With rev-vdW-DF2, we obtain for Ni(dmap)2 adsorbed on Ni/Si-terminated NiSi(111) precovered with 2.6 N(CH3)2 per nm² (1.54 nm² cell, dmap: 1-dimethylamino-2-propoxide) (remark: the layer rearranges into a higher form than its reference, and a lower one may exist) a shortest interfacial Ni–Si bond, adsorbate Ni to surface Si of 2.15 Å, a shortest bond from adsorbate Ni to surface Ni of 2.72 Å, a shortest interfacial O–Si bond, adsorbate O to surface Si of 1.69 Å, a maximum C-C bond length within the adsorbate of 1.54 Å, a r(Ni–O) within the adsorbate of 2.17 Å and a max. C-O bond length (adsorbate) of 1.46 Å. Calculations on NiCp adsorbed on Si-terminated NiSi2(111) precovered with 15.6 Si per nm² (1.15 nm² cell) with rev-vdW-DF2 yield a shortest interfacial Ni–Si bond, adsorbate Ni to surface Si of 2.13 Å, a shortest interfacial C–Si bond, adsorbate C to surface Si of 2.02 Å, a max. Ni-C bond length (adsorbate) of 2.16 Å and a maximum C-C bond length within the adsorbate of 1.50 Å.